DFT results

We ran r²SCAN+rVV10 shifted to the HSE06 gap on TmPm₂K₃Te₆ (C2/m, #12) and found that its refractive index n for 589 nm light polarised normal to (001) is 2.59, its refractive index n_b at 589 nm is 2.93 and its RI at 589 nm (along a) is 2.93.